Simulation summary

With r²SCAN+D3(BJ), we obtain for TiMoS<sub>2</sub>Te<sub>2</sub> (space group #156) ([11-20]–[0001] shear strain: +3%) an average DOS within approximately ±0.2 eV of the Fermi level of 0.247 states/eV per atom, a strain-induced change in total energy of 0.646 meV per atom and a τ<sub>shear</sub> of 0.286 GPa.
With HISS, we obtain for ScTiCu<sub>4</sub>SiAl (space group #123) an average DOS within approximately ±0.2 eV of the Fermi level of 0.261 states/eV per atom.
With DFT-r2SCAN, we obtain for MgFePt<sub>2</sub> (space group #123) an average DOS within approximately ±0.2 eV of the Fermi level of 0.462 states/eV per atom, a Fermi-surface average of v<sub>F</sub> of 5.436 10⁵ m/s, a spin polarisation near the Fermi level of -55.57 % and a largest local spin magnetic moment μ<sub>spin</sub> of 3.399 μ_B.
With DFT-r2SCAN, we obtain for NbRhAl2 (space group P4/mmm) an average DOS within approximately ±0.2 eV of the Fermi level of 0.360 states/eV per atom, a free-carrier plasma energy averaged over all directions of 4.815 eV, an in-plane Drude plasma frequency of 5.005 eV, an unscreened plasma frequency along c of 4.409 eV, a product of resistivity and electron mean free path, averaged over directions of 14.14 10⁻¹⁶ Ω m² and a (ρλ)_ab of 12.83 10⁻¹⁶ Ω m².
With DFT-PBEsol, we obtain for Rb<sub>2</sub>NaZnF<sub>6</sub> (space group #139) (using the K<sub>2</sub>NaZnF<sub>6</sub> cell parameters) (remark: doubtful: the average over energy may be far from the value at the Fermi level itself, and can even change the other way) an average DOS within approximately ±0.2 eV of the Fermi level of 0.838 states/eV per atom.
With DFT (LDA), we obtain for Au<sub>4</sub>SnSiBi<sub>4</sub> (space group #6) (+1.5% (001) biaxial strain) an average DOS within approximately ±0.2 eV of the Fermi level of 0.479 states/eV per atom.
Calculations on BaCaSr<sub>4</sub>In<sub>2</sub>O<sub>2</sub> (space group #139) with DFT-r2SCAN yield an average DOS within approximately ±0.2 eV of the Fermi level of 0.729 states/eV per atom.
Calculations on CoGe<sub>2</sub> (space group #140) with DFT-PBEsol yield an average DOS within approximately ±0.2 eV of the Fermi level of 0.423 states/eV per atom, a free-carrier plasma energy averaged over all directions of 4.815 eV, an in-plane Drude plasma frequency of 5.174 eV, an unscreened plasma frequency along c of 4.002 eV, a product of resistivity and electron mean free path, averaged over directions of 12.47 10⁻¹⁶ Ω m² and a (ρλ)_ab of 11.14 10⁻¹⁶ Ω m².
Calculations on Hf<sub>2</sub>TiAg (space group #123) with WC yield an average DOS within approximately ±0.2 eV of the Fermi level of 0.929 states/eV per atom and a Fermi-surface average of v<sub>F</sub> of 2.609 10⁵ m/s.
With r²SCAN+rVV10, we obtain for Mg<sub>2</sub>GaAl<sub>2</sub> (space group #10) an average DOS within approximately ±0.2 eV of the Fermi level of 0.364 states/eV per atom.
With DFT-r2SCAN, we obtain for Sb<sub>3</sub>Se<sub>2</sub> (space group #166) (-3.6% (0001) biaxial strain) an average DOS within approximately ±0.2 eV of the Fermi level of 0.565 states/eV per atom and an average in-plane stress (tensile positive) of -2.582 GPa.
With DFT-HSE06, we obtain for LuNiZn<sub>4</sub> (space group #187) an average DOS within approximately ±0.2 eV of the Fermi level of 0.340 states/eV per atom.
With optB86b-vdW, we obtain for ScZrAu6 (space group P4/mmm) (on the lattice of ScZrRh6) an average DOS within approximately ±0.2 eV of the Fermi level of 0.866 states/eV per atom.
Calculations on Sc2C (space group P63/mmc) with DFT (LDA) yield an average DOS within approximately ±0.2 eV of the Fermi level of 0.944 states/eV per atom and an energy per atom referenced to the R-3m structure of 44.44 meV per atom.
With M06-SX, we obtain for Au<sub>2</sub>GeSTe<sub>2</sub> (space group #156) (using the In<sub>2</sub>GeSTe<sub>2</sub> cell parameters) (remark: doubtful: a control may not isolate what it is meant to, or may not be quite as described) an average DOS within approximately ±0.2 eV of the Fermi level of 0.370 states/eV per atom.
Calculations on CsRbCd2Sb2 (space group P4mm) with DFT-r2SCAN yield an average DOS within approximately ±0.2 eV of the Fermi level of 0.076 states/eV per atom.
Calculations on W<sub>2</sub>SiGe<sub>3</sub> (space group #5) with WC yield an average DOS within approximately ±0.2 eV of the Fermi level of 0.420 states/eV per atom.
Calculations on CsBC (space group P63/mmc) with TM yield an average DOS within approximately ±0.2 eV of the Fermi level of 0.081 states/eV per atom.
Calculations on V<sub>4</sub>GaGe (space group #123) (biaxially strained by +2% in the (001) plane, cell otherwise fixed) with WC yield an average DOS within approximately ±0.2 eV of the Fermi level of 0.835 states/eV per atom.
Calculations on NiCuAl<sub>2</sub> (space group #123) with DFT-r2SCAN yield an average DOS within approximately ±0.2 eV of the Fermi level of 0.233 states/eV per atom and a Fermi-surface average of v<sub>F</sub> of 9.279 10⁵ m/s.
With SCAN, we obtain for Ti6ZnGa (space group Pm-3) an average DOS within approximately ±0.2 eV of the Fermi level of 0.723 states/eV per atom.
Calculations on NbCu (space group Cmcm) (on the lattice of NbIr) with DFT (LDA) yield an average DOS within approximately ±0.2 eV of the Fermi level of 1.011 states/eV per atom and a Fermi-surface average of v<sub>F</sub> of 2.598 10⁵ m/s.
Calculations on TaO (space group #129) (+2.4% axial strain in the [001] direction) with DFT-PBEsol yield an average DOS within approximately ±0.2 eV of the Fermi level of 0.632 states/eV per atom, a Fermi-surface average of v<sub>F</sub> of 4.030 10⁵ m/s, a strain-induced change in total energy of 3.933 meV per atom and a σ<sub>uniaxial</sub> (tensile > 0) of 3.896 GPa.
With rVV10, we obtain for SnCdSeTe (space group Pmc21) (on the lattice of SnGeSeTe) an average DOS within approximately ±0.2 eV of the Fermi level of 0.150 states/eV per atom.
With DFT-HSE06, we obtain for ZrTa<sub>3</sub>Si<sub>2</sub> (space group #42) an average DOS within approximately ±0.2 eV of the Fermi level of 0.449 states/eV per atom.
Calculations on C54 TiGe<sub>2</sub> (+0.5% (001) biaxial strain) with optB86b-vdW yield an average DOS within approximately ±0.2 eV of the Fermi level of 0.370 states/eV per atom, a strain-induced change in total energy of 0.497 meV per atom and an average in-plane stress (tensile positive) of 1.110 GPa.
With DFT-PBEsol, we obtain for Sc<sub>2</sub>Te (space group #139) an average DOS within approximately ±0.2 eV of the Fermi level of 0.931 states/eV per atom.
With DFT-r2SCAN, we obtain for Hf<sub>2</sub>Zr<sub>2</sub>C (space group #164) an average DOS within approximately ±0.2 eV of the Fermi level of 0.628 states/eV per atom.
With TM, we obtain for Au<sub>2</sub>CuSbSe<sub>4</sub> (space group #121) (external pressure of 2 GPa) an average DOS within approximately ±0.2 eV of the Fermi level of 0.430 states/eV per atom.
Calculations on HfPdNiGa (space group F-43m) with DFT-r2SCAN yield an average DOS within approximately ±0.2 eV of the Fermi level of 0.599 states/eV per atom, a Fermi-surface average of v<sub>F</sub> of 4.175 10⁵ m/s, a free-carrier plasma energy averaged over all directions of 4.419 eV and a product of resistivity and electron mean free path, averaged over directions of 11.20 10⁻¹⁶ Ω m².
Calculations on Sc<sub>4</sub>As<sub>3</sub>S (space group #65) with DFT-HSE06 yield an average DOS within approximately ±0.2 eV of the Fermi level of 0.192 states/eV per atom.
Calculations on TaIrGe (space group #187) (using the HfIrGe cell parameters) with mBEEF yield an average DOS within approximately ±0.2 eV of the Fermi level of 0.245 states/eV per atom and a Fermi-surface average of v<sub>F</sub> of 4.252 10⁵ m/s.